## Ta on Zr's site beside an adatom of H in free-standing monolayer 1T-ZrS2
rev-vdW-DF2 results
remark: such values missed their lab check
double donor level (+2/+1) above Ev: 0.56 eV
double donor level (+2/+1) below Ec: 0.58 eV
ε(+2/+1) vs. vacuum: -6.03 eV
donor level (+1/0) above Ev: 0.96 eV
donor level (+1/0) below Ec: 0.18 eV
ε(+1/0) vs. vacuum: -5.63 eV

## one added water molecule (whole or as two hydroxyls) in amorphous In-Ga-Zn oxide (In:Ga:Zn = 2:1:1), at a site beside a void where it rests at charge 0 as two hydroxyls, with O bonded to Ga at 1.99 Å, In at 2.17 Å, In at 2.49 Å, and O bonded to In at 2.04 Å, In at 2.15 Å, Fermi level at the conduction band minimum, against water vapour
HISS results
remark: a learned potential made the glass; not checked against measurements, and a related check on crystals missed; without dispersion; one site in one model
charged-state formation energy (q = 0): -1.71 eV

## ZrIr (Cmcm), (100) top surface, current in that plane and perpendicular to [001], single crystal with fully diffuse surfaces
r²SCAN + a Boltzmann size-effect model results
remark: not checked against measurements; its bulk resistivity comes from a calculation that missed its lab check
295 K resistivity of a square nanowire, 5 nm × 5 nm cross-section: 159 μΩ cm
295 K resistivity of a square nanowire, 10 nm × 10 nm cross-section: 101 μΩ cm
295 K resistivity of a square nanowire, 20 nm × 20 nm cross-section: 71.3 μΩ cm

## amorphous HfO2 between W(110) electrodes, Hf atom (bonded to 6 O at 2.04 to 2.25 Å; 3.1 Å into the amorphous HfO2 from the electrode's outer plane) in a stack
r²SCAN ΔSCF results
remark: atoms' shifts narrowly missed their lab check; one small model of the interface; the stack has a lower, rebuilt form; the shift's zero is unsure by a few tenths of an eV; the frozen core made Hf's shifts 21% too large in test molecules
ΔEB(Hf 4f) relative to the a-HfO2 average taken 3–5.5 Å from the metal electrode: -0.24 eV

## pair of neutral Mg and Sr atoms in vacuum, lowest potential curve found, separated-atom asymptote set to zero
scalar-relativistic MP2 results
remark: not checked against measurements
interatomic potential energy U(r) at r = 0.6 Å: 550.1 eV
interatomic potential energy U(r) at r = 0.7 Å: 326.0 eV
interatomic potential energy U(r) at r = 0.8 Å: 207.0 eV
interatomic potential energy U(r) at r = 0.9 Å: 140.0 eV
interatomic potential energy U(r) at r = 1 Å: 98.97 eV
interatomic potential energy U(r) at r = 1.1 Å: 71.05 eV

## cubic NiAl (Pm-3m), [1-10]-oriented step edge on the (110) face, unreconstructed monolayer-high step on vicinal (3 3 -1) with 8.6 Å wide terraces, second most favorable edge termination in PBEsol at the midpoint of the chemical potential range, 7-fold Ni as its least coordinated atom, Al-deficient by 0.5 atoms per step repeat compared with bulk plus terraces
DFT (PBEsol) results
remark: rough, as it depends on the slab's thickness; such dipoles came out smaller than the few measured ones
electric dipole moment of one repeat length of step (positive for work function change ΔΦ < 0): 0.115 D

## amorphous oxide of In and Zn in the atomic ratio 1:2, In atom (bonded to 4 O; to 5 O without the defect; 2.15 Å from the defect) at an O vacancy (charge +2; the missing O was bonded to 4 In; nearest metals In at 2.1 Å, In at 2.2 Å, In at 2.4 Å, In at 2.8 Å and Zn at 3.0 Å)
DFT (r2SCAN) results
remark: not checked against measurements; a learned potential made the glass; includes a lasting rearrangement of the glass; without the cell's charged background, about 0.2 eV higher per unit of positive charge; with the core hole its sign may differ
In 1s BE shift (initial state only) vs. mean In BE of the defect-free film: 0.62 eV
In 1s binding energy shift without final-state effects, relative to the same atom in the absence of the defect: 0.19 eV

## BuNH2 adsorbed on Mo(110), with half a layer of O in threefold hollows (2×1), coverage 0.89 per nm², intact
r²SCAN+rVV10 results
surface distortion energy: 0.24 eV
deformation energy of the adsorbate: 0.06 eV
adsorbate-slab interaction energy, excluding deformation energies: -1.90 eV
nonlocal dispersion contribution to the adsorption energy: -0.52 eV

## coincidence interface of Ir(111) with N-terminated WC-type TaN(0001), 16:13 heterointerface supercell, azimuthal angle 13.9°, misfit strain of 2.7% and 2.7% accommodated in TaN
DFT (PBEsol) results
remark: not checked against measurements; an idealized interface
energy per unit area to cleave the Ir just behind its interfacial layer: 5.14 J m⁻²

## SiH2(NEt2)2 adsorbed on Ru(0001), with a quarter layer of O in hcp hollows (2×2), coverage 0.57 per nm², reacted: split into SiC8H20N2 (on O and Ru) and 2 × H (on Ru), 2 Si-H bonds opened
rev-vdW-DF2 results
remark: not checked against measurements; other products may be lower
reactive adsorption energy from the gas (negative if exothermic): -3.01 eV

## otherwise bare Si(001)-(2×1), reaction PH2* → PH* + H* (decomposition of an adsorbed fragment; the group's H moves to a surface Si atom that is two bonds from its site, and its P atom bonds to a surface Si atom that is two bonds from its site) at the two atoms of one dimer (Si-PH2 and Si-H), 2.36 nm² surface cell
HSE06-D3(BJ)//r²SCAN+rVV10 results
remark: r2SCAN+rVV10 missed its lab check on barriers; a bare dimer is flat rather than buckled in some state; a spin crossing wasn't calculated
activation energy: 1.16 eV

## C-for-S substitution in a suspended 2H Janus MoSSe monolayer
hybrid DFT (HSE06) results
remark: such values missed their lab check
donor level (+1/0) above Ev: -0.13 eV
donor level (+1/0) below Ec: 2.24 eV
ε(+1/0) vs. vacuum: -6.20 eV
acceptor level (0/-1) above Ev: 1.51 eV
acceptor level (0/-1) below Ec: 0.60 eV
ε(0/-1) vs. vacuum: -4.56 eV

## α-cristobalite SiO2(101) with 4.9 Si-H per nm², etch step (*O)3SiH + HF(g) + H2O(g) → (*O)3SiF + H2(g) + H2O(g) (HF replacing H, with H2O as the proton's relay), 1.63 nm² surface cell
r²SCAN+rVV10 results
highest occupied level of the slab relative to the vacuum level before reaction: -8.13 eV
pre-reaction lowest unoccupied energy level of the slab with respect to vacuum: -0.74 eV
transition-state shift in the cell's outward dipole moment, referenced to the surface before the step: 0.23 e Å
q_Hirshfeld(reacting Si, TS): 0.51 e

## an isolated pair of neutral Kr and Os atoms, lowest electronic state found, head-on collision, by centre-of-mass energy
scalar-relativistic r²SCAN results
remark: not checked against measurements; lacks spin-orbit coupling, which matters here
r_min(E = 1 eV): 2.304 Å
r_min(E = 3 eV): 2.029 Å
r_min(E = 10 eV): 1.723 Å
r_min(E = 30 eV): 1.461 Å
r_min(E = 100 eV): 1.180 Å

## Ga vacancy near the interface of Al2O3 on GaN(0001), d = 6.1 Å from interface 1 into GaN, (0001) Ga-face of GaN abutting Al2O3, NN: 4 N
DFT (r2SCAN) results
remark: one site in one model; the defect moves or rebonds away from this site; a broken-symmetry spin state; the same calculation in HSE06 missed its lab check
defect effective U parameter centered on charge state +2: -0.41 eV
defect effective U parameter centered on charge state +1: 0.10 eV

## CuAl2 (I4/mcm), neutral Al vacancy
PBEsol on r²SCAN geometries results
remark: not checked against measurements
formation energy relative to bulk Al: 1.50 eV